Computed values

PBEsol predicts that FeCoPt (#156) has a density of 13.63 g/cm³, a mean distance to the nearest neighbour of 2.491 Å, a lattice constant a of 2.650 Å, a lattice constant c of 6.207 Å and a mean distance from the Pt site to its 12 nearest neighbours of 2.653 Å.
LDA gives ordered Cd0.8Zn0.2O (#166) (+1.6% equibiaxial strain in (0001), other strain components zero) an energy relative to the unstrained cell of 6.736 meV/atom and a mean in-plane stress, positive in tension of 5.400 GPa.
PBEsol gives ordered Hf0.5Zr0.5GeO4 (#25) a volume of 10.5 Å³/atom.
PBE predicts that NaYZr2O6 (#225) has a formation energy of -2.89 eV/atom.
TPSS predicts that ordered GeSe0.4Te0.6 (#166) has a calculated band gap of 0.33 eV.
PBEsol predicts that Pd4Ni3 (R-3m) (spins alternating (11-20) planes) has a magnetic moment of 0.00 μB/atom.
revPBE predicts that ordered Ga0.4Al0.6P0.4As0.6 (#160) has a formation energy of -0.48 eV/atom.
GLLB-SC gives ordered MgCl1.5Br0.5 (#156) an electron effective mass of 0.39 m_e.